Simulation summary

SnGe3Si6 [Imm2]
functional: BEEF-vdW
calculated band gap: 0.2 eV

trigonal In$_2$Al$_4$P$_3$As$_3$ [P3m1]
functional: r2SCAN
calculated band gap: 1.7 eV